Compound; Space group; experimental value; Functional; Remark; Result
ZnAuF3; P-1; -; r2SCAN; -; atomic volume 13.3 Å³ per atom
PtNi3; #194; Ni0.75Pt0.25 (alloy): saturation moment per atom 0.44 μB; r2SCAN; -; "maximum magnetic moment on an individual atom 0.88 μB; μ_0M 0.69 T; magnitude of the spin polarisation P at the Fermi energy 69 %; energy by which FM order is favored over the best competing order 48 meV per magnetic atom"
SbI2Cl; P-1; -; r²SCANh; -; formation enthalpy -0.59 eV/atom
AlScSiO5; #61; -; r2SCAN; -; formation enthalpy -3.32 eV/atom
ScGa2CrSe6; Cm; -; r²SCAN+rVV10; -; atomic volume 23.7 Å³ per atom
PdCoCrSrP3; #58; -; r2SCAN; -; magnetization M 0.00 μB per atom
ordered Mg0.6Zn0.4O; #63; -; r2SCAN; -; formation enthalpy -2.40 eV/atom
B4O3N2; #43; -; r2SCAN; -; formation enthalpy -1.99 eV/atom
Co4B6O13; I-43m; -; r²SCAN+U; -; magnetization M 0.00 μB per atom
C14H6N6Se; #2; -; r²SCAN+D4; -; bulk modulus B_0 12 GPa
Co2MgY; #51; -; PBEsol; the magnetic order is undecided; magnetization M 0.55 μB per atom
Sc2NiSbO6; #146; -; r²SCAN+U+rVV10; -; theoretical E_gap 2.26 eV
cubic FeVSb; -; -; r²SCAN+DMFT at 600 K with a fixed double counting, paramagnetic; -; "maximum instantaneous local moment along a single axis (DMFT) 1.81 μB; largest long-lived local moment along one axis in paramagnetic DMFT 0.05 μB"
BaSnRuO5; P-1; -; r2SCAN; -; formation enthalpy -1.94 eV/atom
NaYbSiO4; Pnma; -; r2SCAN; the magnetic order is undecided; "maximum magnetic moment on an individual atom 0.95 μB; μ_0M 0.13 T; energy by which FM order is favored over the best competing order 0.0 meV per magnetic atom"
MoTi4Ge3; #140; -; r2SCAN; -; magnetization M 0.00 μB per atom